Simulation summary

* gas-phase EI fragmentation CFI₃ + e⁻ → [CI₃]⁺ + F + 2e⁻: CCSD(T)//ωB97X-D3(BJ) thermochemical threshold at 0 K 11.62 eV
* TiF⁻ formation through loss of neutral NH₃ in DEA to gaseous TiF(NH₃): r²SCAN-D4//ωB97X-D3(BJ) (remark: not checked against measurements; a ground state's spin is unsure) thermochemical threshold at 0 K 0.28 eV